Calculated properties

Ba- and Mo-codoped o-ZrO₂ (Pca2₁), Ba at 3.12% and Mo at 3.12% of the cation sublattice (zero external stress, single Zr₃₀BaMoO₆₄ SQS cell, concerted ferroelectric switching by O migration across the cation layers via Pbcm) was studied in r2SCAN+rVV10 (remark: this method missed its lab check; real films switch at far lower fields), where its intrinsic Ec from the steepest slope of the path (forward) equals 13.1 MV/cm and its Ec (intrinsic, max. path slope, backward) equals 14.3 MV/cm.

Pca2₁ HfO₂ with 6.25% Gd on cation sites, compensated by vacancies on 1.56% of O sites ((111) film, +3% biaxial strain, Hf₃₀Gd₂O₆₃ SQS cell, homogeneous polarization switching via Pbcm with O crossing the cation planes) was studied in r²SCAN (remark: the same calculation in r2SCAN+rVV10 missed its lab check; real films switch at far lower fields), where its intrinsic Ec from the steepest slope of the path (forward) equals 20.5 MV/cm and its Ec (intrinsic, max. path slope, backward) equals 19.2 MV/cm.

Pca2₁ HfO₂ with 6.25% Ba on cation sites, compensated by vacancies on 3.12% of O sites ((111) film, +2% biaxial strain, Hf₃₀Ba₂O₆₂ SQS cell, homogeneous polarization switching via Pbcm with O crossing the cation planes) was studied in GGA-PBEsol (remark: the same calculation in r2SCAN+rVV10 missed its lab check; real films switch at far lower fields), where its intrinsic Ec from the steepest slope of the path (forward) equals 16.0 MV/cm and its Ec (intrinsic, max. path slope, backward) equals 16.3 MV/cm.

Within r2SCAN+rVV10, w-AlN with 6.25% O on the anion sublattice and 2.08% compensating vacancies on the cation sublattice ((0001) film at +1% biaxial strain, Al47N45O3 cell, uniform polarization reversal through the layered hexagonal structure) (remark: this method missed its lab check; real films switch at far lower fields) is found to have an intrinsic Ec from the steepest slope of the path (forward) of 34.1 MV/cm and an Ec (intrinsic, max. path slope, backward) of 34.2 MV/cm.

Within r2SCAN+rVV10, w-GaN:In with In at 16.7% of cation sites ((0001) epitaxial film, biaxial strain of -2%, alloy modelled by one Ga₄₀In₈N₄₈ SQS, spatially uniform P reversal passing through hexagonal BN-like layers) (remark: this method missed its lab check; real films switch at far lower fields) is found to have an intrinsic Ec from the steepest slope of the path (forward) of 52.2 MV/cm and an Ec (intrinsic, max. path slope, backward) of 52.2 MV/cm.

Within DFT-LDA, Pca2₁ Hf₀.₅Zr₀.₅O₂ with 6.25% Eu on cation sites, compensated by vacancies on 1.56% of O sites (no applied stress, one quasirandom Hf₁₅Zr₁₅Eu₂O₆₃ supercell, single-domain homogeneous reversal by way of the T phase (P4_2/nmc)) (remark: the same calculation in r2SCAN+rVV10 missed its lab check; the tetragonal structure is distorted; real films switch at far lower fields) is found to have an intrinsic Ec from the steepest slope of the path (forward) of 9.8 MV/cm and an Ec (intrinsic, max. path slope, backward) of 6.9 MV/cm.

Within r²SCAN, O-deficient orthorhombic Pca2_1 Hf₀.₇₅Zr₀.₂₅O₂ with uncompensated vacancies on 6.25% of the O sites (zero external stress, single Hf₂₄Zr₈O₆₀ SQS cell, concerted ferroelectric switching by O migration across the cation layers via Pbcm) (remark: the same calculation in r2SCAN+rVV10 missed its lab check; real films switch at far lower fields) is found to have an intrinsic Ec from the steepest slope of the path (forward) of 15.6 MV/cm and an Ec (intrinsic, max. path slope, backward) of 14.4 MV/cm.

Zn and Zr co-doped wurtzite AlN (16.7% and 16.7% of cation sites, respectively) ((0001) epitaxial film, biaxial strain of +2%, alloy modelled by one Al₃₂Zn₈Zr₈N₄₈ SQS, spatially uniform P reversal passing through hexagonal BN-like layers) was studied in r²SCAN (remark: the same calculation in r2SCAN+rVV10 missed its lab check; real films switch at far lower fields), where its intrinsic Ec from the steepest slope of the path (forward) equals 20.4 MV/cm and its Ec (intrinsic, max. path slope, backward) equals 20.0 MV/cm.

La- and W-codoped o-Hf₀.₅Zr₀.₅O₂ (Pca2₁), La at 12.5% and W at 6.25% of the cation sublattice (no applied stress, one quasirandom Hf₁₃Zr₁₃La₄W₂O₆₄ supercell, single-domain homogeneous reversal by way of the T phase (P4_2/nmc)) was studied in r2SCAN+rVV10 (remark: this method missed its lab check; real films switch at far lower fields), where its intrinsic Ec from the steepest slope of the path (forward) equals 6.7 MV/cm and its Ec (intrinsic, max. path slope, backward) equals 6.4 MV/cm.

wurtzite ZnS with Mg on 25% of the cation sites (stress-free, one quasi-random Zn36Mg12S48 cell, uniform polarization reversal through the layered hexagonal structure) was studied in r²SCAN (remark: the same calculation in r2SCAN+rVV10 missed its lab check; real films switch at far lower fields), where its intrinsic Ec from the steepest slope of the path (forward) equals 31.0 MV/cm and its Ec (intrinsic, max. path slope, backward) equals 30.8 MV/cm.

Zn and Si co-doped wurtzite AlN (16.7% and 16.7% of cation sites, respectively) ((0001) epitaxial film, biaxial strain of 0%, alloy modelled by one Al₃₂Zn₈Si₈N₄₈ SQS, spatially uniform P reversal passing through hexagonal BN-like layers) was studied in GGA-PBEsol (remark: the same calculation in r2SCAN+rVV10 missed its lab check; real films switch at far lower fields), where its intrinsic Ec from the steepest slope of the path (forward) equals 38.5 MV/cm and its Ec (intrinsic, max. path slope, backward) equals 38.9 MV/cm.

Within r²SCAN, w-AlN:Dy with Dy at 25% of cation sites (stress-free, one Al₃₆Dy₁₂N₄₈ SQS, homogeneous ferroelectric reversal along the path through the layered-hexagonal nonpolar reference) (remark: the same calculation in r2SCAN+rVV10 missed its lab check; real films switch at far lower fields) is found to have an intrinsic Ec from the steepest slope of the path (forward) of 29.4 MV/cm and an Ec (intrinsic, max. path slope, backward) of 27.0 MV/cm.

Within r²SCAN, w-ZnO:Cd with Cd at 25% of cation sites ((0001) epitaxial film, biaxial strain of +2%, alloy modelled by one Zn₃₆Cd₁₂O₄₈ SQS, spatially uniform P reversal passing through hexagonal BN-like layers) (remark: the same calculation in r2SCAN+rVV10 missed its lab check; real films switch at far lower fields) is found to have an intrinsic Ec from the steepest slope of the path (forward) of 17.9 MV/cm and an Ec (intrinsic, max. path slope, backward) of 17.8 MV/cm.

Within GGA-PBEsol, wurtzite Al0.75Sc0.25N with Zr on 6.25% of the cation sites and compensating vacancies on 2.08% of the cation sites ((0001) film at +1% biaxial strain, one quasi-random Al32Sc12Zr3N48 cell, uniform polarization reversal through the layered hexagonal structure) (remark: the same calculation in r2SCAN+rVV10 missed its lab check; real films switch at far lower fields) is found to have an intrinsic Ec from the steepest slope of the path (forward) of 13.2 MV/cm and an Ec (intrinsic, max. path slope, backward) of 12.6 MV/cm.

Sr- and W-codoped o-ZrO₂ (Pca2₁), Sr at 6.25% and W at 6.25% of the cation sublattice (no applied stress, one quasirandom Zr₂₈Sr₂W₂O₆₄ supercell, single-domain homogeneous reversal by way of the T phase (P4_2/nmc)) was studied in r²SCAN (remark: the same calculation in r2SCAN+rVV10 missed its lab check; probably an upper bound; real films switch at far lower fields), where its intrinsic Ec from the steepest slope of the path (forward) equals 3.3 MV/cm and its Ec (intrinsic, max. path slope, backward) equals 5.0 MV/cm.

Within DFT-LDA, Zn- and W-codoped o-Hf₀.₅Zr₀.₅O₂ (Pca2₁), Zn at 6.25% and W at 6.25% of the cation sublattice (no applied stress, one quasirandom Hf₁₄Zr₁₄Zn₂W₂O₆₄ supercell, single-domain homogeneous reversal by way of the T phase (P4_2/nmc)) (remark: the same calculation in r2SCAN+rVV10 missed its lab check; real films switch at far lower fields) is found to have an intrinsic Ec from the steepest slope of the path (forward) of 9.2 MV/cm and an Ec (intrinsic, max. path slope, backward) of 12.3 MV/cm.

Within r2SCAN+rVV10, Zn and Ti co-doped wurtzite AlN (16.7% and 16.7% of cation sites, respectively) ((0001) epitaxial film, biaxial strain of 0%, alloy modelled by one Al₃₂Zn₈Ti₈N₄₈ SQS, spatially uniform P reversal passing through hexagonal BN-like layers) (remark: this method missed its lab check; real films switch at far lower fields) is found to have an intrinsic Ec from the steepest slope of the path (forward) of 28.7 MV/cm and an Ec (intrinsic, max. path slope, backward) of 27.7 MV/cm.

Pca2₁ Hf₀.₅Zr₀.₅O₂ with 3.12% Be on cation sites, compensated by vacancies on 1.56% of O sites ((111) film, 0% biaxial strain, Zr₁₆Hf₁₅BeO₆₃ SQS cell, homogeneous polarization switching via Pbcm with O crossing the cation planes) was studied in r²SCAN (remark: the same calculation in r2SCAN+rVV10 missed its lab check; real films switch at far lower fields), where its intrinsic Ec from the steepest slope of the path (forward) equals 15.4 MV/cm and its Ec (intrinsic, max. path slope, backward) equals 15.4 MV/cm.

Within r2SCAN+rVV10, Si- and Ce-codoped o-ZrO₂ (Pca2₁), Si at 3.12% and Ce at 3.12% of the cation sublattice (no applied stress, one quasirandom Zr₃₀SiCeO₆₄ supercell, single-domain homogeneous reversal by way of the T phase (P4_2/nmc)) (remark: this method missed its lab check; the path passes a structure below both polar states; probably an upper bound; real films switch at far lower fields) is found to have an intrinsic Ec from the steepest slope of the path (forward) of 5.4 MV/cm and an Ec (intrinsic, max. path slope, backward) of 8.9 MV/cm.

Ca and Hf co-doped wurtzite AlN (16.7% and 16.7% of cation sites, respectively) ((0001) epitaxial film, biaxial strain of +3%, alloy modelled by one Al₃₂Ca₈Hf₈N₄₈ SQS, spatially uniform P reversal passing through hexagonal BN-like layers) was studied in r2SCAN+rVV10 (remark: this method missed its lab check; real films switch at far lower fields), where its intrinsic Ec from the steepest slope of the path (forward) equals 17.0 MV/cm and its Ec (intrinsic, max. path slope, backward) equals 16.9 MV/cm.

polar orthorhombic (Pca21) Hf0.5Zr0.5O2 with Sc on 3.12% of the cation sites and F on 1.56% of the anion sites (stress-free, one quasi-random Zr16Hf15ScO63F cell, uniform polarization reversal through the tetragonal structure) was studied in GGA-PBEsol (remark: the same calculation in r2SCAN+rVV10 missed its lab check; real films switch at far lower fields), where its intrinsic Ec from the steepest slope of the path (forward) equals 14.2 MV/cm and its Ec (intrinsic, max. path slope, backward) equals 13.7 MV/cm.

Within GGA-PBEsol, La- and Ta-codoped o-Hf₀.₅Zr₀.₅O₂ (Pca2₁), La at 6.25% and Ta at 6.25% of the cation sublattice ((001) film, +2% biaxial strain, Hf₁₄Zr₁₄La₂Ta₂O₆₄ SQS cell, homogeneous polarization switching via Pbcm with O crossing the cation planes) (remark: the same calculation in r2SCAN+rVV10 missed its lab check; real films switch at far lower fields) is found to have an intrinsic Ec from the steepest slope of the path (forward) of 15.6 MV/cm and an Ec (intrinsic, max. path slope, backward) of 15.5 MV/cm.

polar orthorhombic (Pca21) Hf0.75Zr0.25O2 with Sr on 6.25% of the cation sites and compensating vacancies on 3.12% of the O sites (stress-free, one quasi-random Hf23Zr7Sr2O62 cell, uniform polarization reversal through the tetragonal structure) was studied in r2SCAN+rVV10 (remark: this method missed its lab check; the tetragonal structure is distorted; real films switch at far lower fields), where its intrinsic Ec from the steepest slope of the path (forward) equals 14.6 MV/cm and its Ec (intrinsic, max. path slope, backward) equals 8.7 MV/cm.

Within DFT-LDA, Sr and Hf co-doped wurtzite GaN (12.5% and 12.5% of cation sites, respectively) (stress-free, one Ga₃₆Sr₆Hf₆N₄₈ SQS, homogeneous ferroelectric reversal along the path through the layered-hexagonal nonpolar reference) (remark: the same calculation in r2SCAN+rVV10 missed its lab check; real films switch at far lower fields) is found to have an intrinsic Ec from the steepest slope of the path (forward) of 28.4 MV/cm and an Ec (intrinsic, max. path slope, backward) of 27.8 MV/cm.